{"formula": "gaseous Co(CO)4", "case": "name: tetracarbonylcobalt", "xc": "binary-encounter-Bethe (BEB) theory on Hartree-Fock orbitals with an ωB97M-V threshold", "remark": "not checked against measurements; Hartree-Fock's electronic state may differ from DFT's", "electron-impact TICS at 8 eV [Å²]": 0.0147, "electron-impact TICS at 10 eV [Å²]": 0.330, "electron-impact TICS at 12 eV [Å²]": 0.630, "electron-impact TICS at 15 eV [Å²]": 1.06, "electron-impact TICS at 20 eV [Å²]": 2.39, "electron-impact TICS at 30 eV [Å²]": 6.13}
{"formula": "gaseous Sc(MeCp)3", "case": "name: tris(methylcyclopentadienyl)scandium", "xc": "binary-encounter-Bethe (BEB) theory on Hartree-Fock orbitals with an ωB97M-V threshold", "remark": "not checked against measurements; Hartree-Fock's electronic state may differ from DFT's", "electron-impact TICS at 8 eV [Å²]": 0.400, "electron-impact TICS at 10 eV [Å²]": 2.22, "electron-impact TICS at 12 eV [Å²]": 4.62, "electron-impact TICS at 15 eV [Å²]": 8.42, "electron-impact TICS at 20 eV [Å²]": 17.3, "electron-impact TICS at 30 eV [Å²]": 30.6}